Simulation summary

arsenopyrite (iron arsenic sulfide) (under biaxial strain of -4.5% in the (100) plane) was studied in LDA (remark: doubtful), where its electron band mass equals 2.11 m_e.

Within PBEsol, Ga3Al4P2As5 [Cm] (-1% biaxial strain in the (010) plane) is found to have an electron band mass of 0.33 m_e.

GaAlAs2 [P3m1] (at 1 GPa) was studied in PBE+D4, where its electron band mass equals 0.06 m_e.

Within LDA, beta-silicon nitride [P6₃/m] is found to have an electron band mass of 0.49 m_e. When Si3N4 (amorphous) is measured, the electron mass is 0.5 m_e (film, approximate value).